r2SCAN gives diffusion of Si along the fcc Rh Σ5 (210)[001] symmetric tilt GB (remark: this method missed its lab check) a migration energy of the Si–vacancy pair on Rh sites along [001] of 1.16 eV, a migration energy of the Si–vacancy pair on Rh sites along [1-20] of 1.72 eV, an Em(Si_i) along [001], interstitial or interstitialcy of 1.42 eV and an Em(Si_i) along [1-20], interstitial or interstitialcy of 2.17 eV.